Q: What does r²SCAN give for HgIn2F2 (space group I4/mmm)?
A: The EFG V$_{zz}$ (Hg) is 4.73 ×10²¹ V/m², the quadrupole asymmetry parameter for mercury is 0.00, the unsigned quadrupole coupling constant (QCC) of Hg is 44.2 MHz and the Hg NQR frequency ν$_{NQR}$ (highest line) is 22.1 MHz.

Task: estimate the r²SCAN result for Ag$_{2}$Au$_{6}$Sb (silver gold antimonide) (space group C2/m).
Answer: EFG V$_{zz}$ (Ag) -0.49 ×10²¹ V/m² and quadrupole asymmetry parameter for silver 0.87

Task: estimate the r²SCAN+rVV10 result for AgAu$_{2}$GeSe$_{4}$ (space group I222).
Answer: EFG V$_{zz}$ (Ag) -1.09 ×10²¹ V/m², quadrupole asymmetry parameter for silver 0.15, EFG V$_{zz}$ (Au) -36.6 ×10²¹ V/m², quadrupole asymmetry parameter for gold 0.01, unsigned quadrupole coupling constant (QCC) of Au 484 MHz and Au NQR frequency ν$_{NQR}$ (highest line) 242 MHz

Task: estimate the r²SCAN result for CuAuIn2 (space group Amm2).
Answer: EFG V$_{zz}$ (Au) 18.3 ×10²¹ V/m² and quadrupole asymmetry parameter for gold 0.10

Q: What does r²SCAN give for La8Sc2In (space group C2/m)?
A: The EFG V$_{zz}$ (Sc) is 0.93 ×10²¹ V/m², the quadrupole asymmetry parameter for scandium is 0.69, the unsigned quadrupole coupling constant (QCC) of Sc is 4.93 MHz, the Sc NQR frequency ν$_{NQR}$ (highest line) is 1.00 MHz, the EFG V$_{zz}$ (In) is 1.10 ×10²¹ V/m² and the quadrupole asymmetry parameter for indium is 0.49.

Task: estimate the r²SCAN result for Ti2PdAu2 (space group Cmcm).
Answer: EFG V$_{zz}$ (Au) -12.8 ×10²¹ V/m², quadrupole asymmetry parameter for gold 0.07, unsigned quadrupole coupling constant (QCC) of Au 170 MHz and Au NQR frequency ν$_{NQR}$ (highest line) 84.9 MHz

Q: What does r²SCAN give for intermetallic AuZnIn$_{2}$ (space group Amm2)?
A: The EFG V$_{zz}$ (Au) is 13.7 ×10²¹ V/m², the quadrupole asymmetry parameter for gold is 0.25, the unsigned quadrupole coupling constant (QCC) of Au is 181 MHz and the Au NQR frequency ν$_{NQR}$ (highest line) is 91.2 MHz.

Q: What does r²SCAN give for Fe3IrP2 (space group Pmc21)?
A: The EFG V$_{zz}$ (Ir) is 12.8 ×10²¹ V/m², the quadrupole asymmetry parameter for iridium is 0.25, the unsigned quadrupole coupling constant (QCC) of Ir is 253 MHz and the Ir NQR frequency ν$_{NQR}$ (highest line) is 128 MHz.

Task: estimate the r²SCAN result for La2Pd4AuAl3 (space group P-4m2).
Answer: EFG V$_{zz}$ (Au) 6.47 ×10²¹ V/m² and quadrupole asymmetry parameter for gold 0.00

Task: estimate the r²SCAN result for intermetallic Ca$_{8}$Pd$_{3}$Pt$_{2}$ (space group Cmmm).
Answer: EFG V$_{zz}$ (Pt) -2.96 ×10²¹ V/m² and quadrupole asymmetry parameter for platinum 0.07

Q: What does r²SCAN give for NaCu$_{2}$HgF$_{8}$ (sodium copper mercury fluoride) (space group I422)?
A: The EFG V$_{zz}$ (Hg) is 4.05 ×10²¹ V/m², the quadrupole asymmetry parameter for mercury is 0.00, the unsigned quadrupole coupling constant (QCC) of Hg is 37.9 MHz and the Hg NQR frequency ν$_{NQR}$ (highest line) is 19.0 MHz.

Q: What does r²SCAN give for Ti$_{3}$PtAl$_{2}$C (titanium platinum aluminum carbide) (space group Fd$\bar{3}$m)?
A: The EFG V$_{zz}$ (Pt) is 2.55 ×10²¹ V/m² and the quadrupole asymmetry parameter for platinum is 0.00.

Task: estimate the r²SCAN+rVV10 result for Cs$_{3}$Ge$_{2}$H$_{4}$ (space group C2/c).
Answer: EFG V$_{zz}$ (Ge) -10.9 ×10²¹ V/m², quadrupole asymmetry parameter for germanium 0.78, unsigned quadrupole coupling constant (QCC) of Ge 51.5 MHz and Ge NQR frequency ν$_{NQR}$ (highest line) 8.15 MHz

Q: What does r²SCAN give for Sc$_{3}$IrB$_{7}$ (scandium iridium boride) (space group Cmcm)?
A: The EFG V$_{zz}$ (Ir) is 2.80 ×10²¹ V/m², the quadrupole asymmetry parameter for iridium is 0.64, the unsigned quadrupole coupling constant (QCC) of Ir is 55.2 MHz and the Ir NQR frequency ν$_{NQR}$ (highest line) is 29.4 MHz.

Task: estimate the r²SCAN result for intermetallic Y$_{2}$RuIrGa (space group Imm2).
Answer: EFG V$_{zz}$ (Ir) -37.9 ×10²¹ V/m², quadrupole asymmetry parameter for iridium 0.51, unsigned quadrupole coupling constant (QCC) of Ir 749 MHz and Ir NQR frequency ν$_{NQR}$ (highest line) 390 MHz

Task: estimate the r²SCAN result for intermetallic Y$_{2}$RhPtGa$_{4}$ (space group Amm2).
Answer: EFG V$_{zz}$ (Pt) 15.2 ×10²¹ V/m² and quadrupole asymmetry parameter for platinum 0.31